Simulation summary

Calculations on a surface In atom (bonded to 5 O, and to S of the adsorbate; 1.4 Å below the adsorbate-free surface's top heavy atom; one of 2 alike) beside the adsorbed product of the step OH* + H2S → SH* + H2O on surface-hydroxylated bixbyite-structured In₂O₃(111) bearing 3.4 bridge-bonded OH per nm² (adsorption density 0.56 nm⁻²) with HSE06 ΔSCF on r²SCAN+rVV10 geometries (remark: its lab check passed, but had no case like this; the product may have lower forms) yield an In 3d5/2 binding energy shift relative to the substrate peak of 0.20 eV.